AlBCaO₄ in Ccc2, (010) face, terminated by O over Ca, from the bulk band edges | HSE06 | electron affinity (EA): 0.85 eV
Co2MnGe0.25Ga0.75 in Fm-3m, random alloy | r2SCAN | average first-neighbour Co–Ge interatomic distance: 2.44 Å | average first-neighbour Co–Ga interatomic distance: 2.46 Å
K6Pb2O5 in P-1, (101) surface, ending in KPbO over O, from the bulk band edges | HSE06 | electron affinity (EA): 0.96 eV
AsC₂GeV₄ in P6̄m2, (0001) face, terminated by As over V | r2SCAN | workfunction: 5.42 eV
HfZrBi4 in P2/m | r2SCAN+rVV10 | layer exfoliation energy: 25.2 meV/Å^2 | energy per atom required to isolate a layer from the bulk: 82 meV atom⁻¹ | monolayer density of states at the Fermi level: 0.37 per eV per atom | Φ_monolayer: 4.40 eV | single-layer thickness (outermost atoms, center to center): 4.98 Å
Ga₂MgN₄Si in I4̄2m, Hᵢ | HSE06 | trap level Et − Ev (+/-): 3.21 eV | trap depth Ec − Et (+/-): 0.98 eV
monoclinic hafnium dioxide, Ni_Hf | r2SCAN with HSE06 band edges | photoluminescence linewidth at 300 K for recombination of a conduction-band electron with the defect in charge state -1: 0.67 eV
ordered In₀.₇₅Al₀.₂₅P in P4̄3m | r2SCAN | cell volume per atom: 24.3 Å^3/atom
M-type LuTaO4 in C2/c, interstitial Lu | r2SCAN with HSE06 band edges | number of unpaired spins in charge state +3: 0.00 | number of unpaired spins in charge state +2: 1 | number of unpaired spins in charge state +1: 0.00 | number of unpaired spins in charge state 0: 1 | number of unpaired spins in charge state -1: 0.00 | number of unpaired spins in charge state -2: 1
c-indium sesquioxide, C_O-F_O complex | HSE06 (remark: C_O–F_O(+7) may not be converged; the host may rearrange around C_O–F_O(+5); C_O–F_O(+5) may not be converged) | trap level Et − Ev (7+/5+): 1.00 eV | trap depth Ec − Et (7+/5+): 1.60 eV
IrO₉P₃ in P1̄, (011̄) face, terminated by O over P, from the bulk band edges | HSE06 | electron affinity (EA): 4.16 eV
CdInPSe in R3m, Cr on In's site, in the growth that favours it most | r2SCAN+rVV10 with HSE06 band edges (remark: further charges may be stable) | defect formation energy E^f for a mid-gap Fermi level: 1.68 eV